{"compound": "SmSF", "space_group": "P4/nmm", "method": "mTASK", "total magnetic moment per atom [μ_B/atom]": 1.67}